First-principles data

V4Nb2O9 (P-3c1) by r²SCAN+U with independent particles and r²SCAN+U's gap, at long wavelengths -> long-wave birefringence by independent particles 0.239, long-wave refractive index by independent particles 3.06